According to transition-state theory on optB88-vdW//r2SCAN+rVV10 (no better than guessing on published processes), the initial uptake of bis(tert-butylimido)bis(dimethylamido)molybdenum after the inhibitor butylphosphonic acid (100 Pa; a layer with a one-molecule gap in each cell wherever it stays) on bare TiN(100) versus amorphous SiO2 with 4.1 OH per nm² (precursor at 10 Pa) (remark: r2SCAN+rVV10 missed its lab check on sticking probabilities; first steps on ideal surfaces, not a film's selectivity; one patch of a glass that a learned potential made; the slab has a lower form; this approach missed its lab check on selectivity; uptake on SiO2 is rough; uptake on TiN(100) may be too low) has a log₁₀ of the uptake selectivity ratio, TiN(100) over SiO₂, at 150 °C of -53.4, a log₁₀ of the uptake selectivity ratio, TiN(100) over SiO₂, at 250 °C of -43.4 and a log₁₀ of the uptake selectivity ratio, TiN(100) over SiO₂, at 350 °C of -36.3.